{"formula": "clean Ru(0001)", "case": "reaction Hf(MeCp)2Me2 → C14H19Hf* + H* (by C-H scission; Hf(MeCp)2Me2 = dimethylbis(methylcyclopentadienyl)hafnium) at a full inhibitor layer of aniline (bound by aniline → C6H6N* + ½ H2; 1.9 per nm²), slab cell with a surface area of 1.57 nm²", "xc": "optB88-vdW//r2SCAN+rVV10", "remark": "not checked against measurements", "transition-state energy relative to the separated reactants [eV]": -0.42, "reaction barrier from the adsorbed state [eV]": 0.70, "change in transition-state energy on inhibition, inhibited minus uninhibited, most favourable site on each surface [eV]": 1.25, "ΔE, separated reactants → adsorbed products [eV]": -1.11}
{"formula": "a-SiO₂ (4.1 OH/nm²)", "case": "reaction O-H* + CoCp(CO)2 → O-Co(CO)2* + CpH (CoCp(CO)2 = dicarbonyl(cyclopentadienyl)cobalt) at a full inhibitor layer of (dimethylamino)trimethylsilane (bound by SiMe3(NMe2) + H* → SiC3H9* + C2H7N; 2.8 per nm²), less one molecule per cell,, slab cell with a surface area of 1.45 nm²", "xc": "HSE06-D3(BJ)//r2SCAN+rVV10", "remark": "not checked against measurements; one patch of a glass that a learned potential made; the slab has a lower form", "transition-state energy relative to the separated reactants [eV]": 1.81, "reaction barrier from the adsorbed state [eV]": 2.49, "change in transition-state energy on inhibition, inhibited minus uninhibited, most favourable site on each surface [eV]": 0.77, "ΔE, separated reactants → adsorbed products [eV]": 0.98, "overall reaction energy, separated reactants to separated products [eV]": 1.69}
{"formula": "a-HfO₂ (6.7 OH/nm²)", "case": "reaction [C6H6N]* + GaMe3 → Me* + [C6H6N]GaMe2 (GaMe3 = trimethylgallium) at a full inhibitor layer of aniline (bound by aniline + OH* → C6H6N* + H2O; 4.2 per nm²), slab cell with a surface area of 1.19 nm²", "xc": "optB88-vdW//r2SCAN+rVV10", "remark": "not checked against measurements; from a constrained structure, not a true saddle; one patch of a glass that a learned potential made", "transition-state energy relative to the separated reactants [eV]": 1.15, "reaction barrier from the adsorbed state [eV]": 1.80}
{"formula": "amorphous MoO₃ surface bearing 4.1 OH groups per square nanometer, a model of the native oxide on Mo metal", "case": "reaction O-H* + Ru(EtCp)2 → O-Ru(EtCp)* + EtCpH (Ru(EtCp)2 = bis(ethylcyclopentadienyl)ruthenium) at a full inhibitor layer of (dimethylamino)trimethylsilane (bound by SiMe3(NMe2) + H* → SiC3H9* + C2H7N; 2.7 per nm²), less one molecule per cell,, slab cell with a surface area of 1.46 nm²", "xc": "HSE06-D3(BJ)//r2SCAN+rVV10", "remark": "not checked against measurements; a lower path may exist; from a constrained structure, not a true saddle; one patch of a glass that a learned potential made", "transition-state energy relative to the separated reactants [eV]": 1.78, "reaction barrier from the adsorbed state [eV]": 2.87, "change in transition-state energy on inhibition, inhibited minus uninhibited, most favourable site on each surface [eV]": 1.93}
{"formula": "clean Cu(111)", "case": "reaction [C6H6N]* + TiBr4 → Br* + [C6H6N]TiBr3 at a full inhibitor layer of aniline (bound by aniline → C6H6N* + ½ H2; 5.4 per nm²), slab cell with a surface area of 1.48 nm²", "xc": "optB88-vdW//r2SCAN+rVV10", "remark": "not checked against measurements; a lower path may exist; from a constrained structure, not a true saddle", "transition-state energy relative to the separated reactants [eV]": 5.51, "reaction barrier from the adsorbed state [eV]": 6.06}
{"formula": "Si₀.₅Ge₀.₅(100) with Si–Ge dimers each carrying OH on the Si and H on the Ge, the OH alternating sides along the row", "case": "reaction O-[C3H9Si]* + Hf(NMe2)4 → O-Hf(NMe2)3* + [C3H9Si]NMe2 (Hf(NMe2)4 = tetrakis(dimethylamido)hafnium) at a full inhibitor layer of (dimethylamino)trimethylsilane (bound by SiMe3(NMe2) + H* → SiC3H9* + C2H7N; 3.3 per nm²), slab cell with a surface area of 1.22 nm²", "xc": "r2SCAN+rVV10", "remark": "not checked against measurements; from a constrained structure, not a true saddle; one random arrangement of the alloy", "transition-state energy relative to the separated reactants [eV]": 2.54, "reaction barrier from the adsorbed state [eV]": 3.16}
{"formula": "a-TiO₂ (4.1 OH nm⁻²) holding the O-Ru(C₅H₅)* left by the reaction of bis(cyclopentadienyl)ruthenium with O-H*, which releases cyclopentadiene", "case": "reaction Ru(C5H5)* + H2 → RuH* + CpH, slab cell with a surface area of 1.46 nm²", "xc": "rev-vdW-DF2//r2SCAN+rVV10", "remark": "not checked against measurements; a higher saddle may lie on the way; one patch of a glass that a learned potential made; the reference surface relaxed to a lower form", "transition-state energy relative to the separated reactants [eV]": 0.95}
{"formula": "F-terminated amorphous Al₂O₃ (7.2 F nm⁻²)", "case": "reaction F* + Hf(NEtMe)4 → NEtMe* + HfF(NEtMe)3 (Hf(NEtMe)4 = tetrakis(ethylmethylamido)hafnium), slab cell with a surface area of 2.22 nm²", "xc": "r2SCAN+rVV10", "remark": "this method missed its lab check on barriers; a lower path may exist; one patch of a glass that a learned potential made; the saddle may be that of another motion; the slab has a lower form", "transition-state energy relative to the separated reactants [eV]": -0.41}
{"formula": "bare TiN(100) surface", "case": "reaction [C4H7O]* + Mo(CO)6 → [C4H7O]Mo(CO)5* + CO at a full inhibitor layer of butanal (bound by butanal → C4H7O* + ½ H2; 5.6 per nm²), less one molecule per cell,, slab cell with a surface area of 1.78 nm²", "xc": "optB88-vdW//r2SCAN+rVV10", "remark": "not checked against measurements; an unconfirmed saddle", "transition-state energy relative to the separated reactants [eV]": 1.39, "reaction barrier from the adsorbed state [eV]": 2.06}
{"formula": "θ-TaN(0001), with a full layer of NH in the places of the next N", "case": "reaction N-H* + MoO2Cl2 → N-MoO2Cl* + HCl, 0.89 nm² cell", "xc": "RPBE//r2SCAN+rVV10", "remark": "r2SCAN+rVV10 missed its lab check on barriers; its electronic state is in doubt", "transition-state energy relative to the separated reactants [eV]": 1.77}
{"formula": "clean Pt(111)", "case": "reaction Ru(tmm)(CO)3 → Ru(tmm)(CO)2* + CO* (Ru(tmm)(CO)3 = tricarbonyl(trimethylenemethane)ruthenium) at a full inhibitor layer of acetic acid (bound by AcOH → C2H3O2* + ½ H2; 7.2 per nm²), slab cell with a surface area of 1.67 nm²", "xc": "r2SCAN+rVV10", "remark": "not checked against measurements; from a constrained structure, not a true saddle; the inhibitors move aside, over an unknown barrier", "transition-state energy relative to the separated reactants [eV]": 3.39, "reaction barrier from the adsorbed state [eV]": 3.77, "change in transition-state energy on inhibition, inhibited minus uninhibited, most favourable site on each surface [eV]": 7.09}
{"formula": "clean W(110)", "case": "reaction SiH(NMe2)3 → Si(NMe2)3* + H* (SiH(NMe2)3 = tris(dimethylamino)silane) at a full inhibitor layer of aniline (bound by aniline → C6H6N* + ½ H2; 2.7 per nm²), less one molecule per cell,, slab cell with a surface area of 1.48 nm²", "xc": "rev-vdW-DF2//r2SCAN+rVV10", "remark": "not checked against measurements", "transition-state energy relative to the separated reactants [eV]": -0.36, "reaction barrier from the adsorbed state [eV]": 0.57, "ΔE, separated reactants → adsorbed products [eV]": -0.77}